* hydroxylated monoclinic HfO₂(001) surface (7.6 bridging OH/nm²), surface O atom (bonded to 2 Hf; accepting an H bond from O; 0.9 Å below the adsorbate-free surface's top heavy atom) beside the adsorbed product of the step O-H* + O-HfCl3* → (O)2HfCl2* + HCl (earlier: HfCl4 binds at O-H and loses Cl as HCl), adsorption density 0.95 nm⁻²: r2SCAN ΔSCF on r2SCAN+rVV10 geometries (remark: its lab check passed, but had no case like this; the product may have lower forms) O 1s BE (vs. E_vac of the adsorbate-free surface, one-point calibration to experiment) 534.61 eV, O 1s core-level shift with respect to the substrate line -0.70 eV, O 1s initial-state shift vs. the substrate line -0.79 eV, screening component of the substrate-referenced oxygen 1s binding-energy shift 0.09 eV